Q: What does r2SCAN+rVV10 give for the (010) surface of HfZrN2 (hafnium zirconium nitride) (space group C2/m) (t_film = 7.9 Å)?
A: The WF is 4.12 eV.

Q: What does HSE06 give for the (010) surface of Y2IrNi (space group Amm2) (5.8 Å film)?
A: The WF is 3.61 eV.

Q: What does r2SCAN+SOC give for the (11-20) surface of LaPt2Ga (space group P63/mmc) (10.9 Å film)?
A: The WF is 3.69 eV.

Q: What does HSE06 give for the (101) surface of BaMn2Bi2 (space group I4/mmm) (4.3 Å film) (remark: not the ground state; doubtful)?
A: The WF is 3.50 eV.

Task: estimate the PBEsol result for the (010) surface of La3AuAg3 intermetallic (space group Imm2) (t_film = 9.4 Å).
Answer: WF 3.34 eV

Task: estimate the optPBE-vdW result for the (10-10) surface of FeB2 (iron diboride) (space group P63/mmc) (t_film = 7.2 Å).
Answer: WF 4.78 eV

Q: What does PBEsol give for the (110) surface of Ta4Ir intermetallic (space group I4/m) (t_film = 10.1 Å)?
A: The WF is 4.09 eV.

Q: What does r2SCAN give for the (11-20) surface of Mg4IrPtSi2 (space group P-6m2) (4.2 Å film)?
A: The WF is 4.00 eV.

Q: What does HSE06 give for the (101) surface of V5S4 (vanadium sulfide) (space group I4/m) (t_film = 8.8 Å)?
A: The WF is 3.71 eV.

Q: What does LDA give for the (110) surface of La3Cu intermetallic (space group P4/mmm) (t_film = 5.1 Å)?
A: The WF is 2.98 eV.

Q: What does r2SCAN+SOC give for the (001) surface of Pd2Au2Ag3 intermetallic (space group C2/m) (t_film = 12.5 Å)?
A: The WF is 4.37 eV.

Task: estimate the r2SCAN result for the (110) surface of MgWRh2 intermetallic (space group P4/mmm) (t_film = 10.1 Å).
Answer: WF 4.45 eV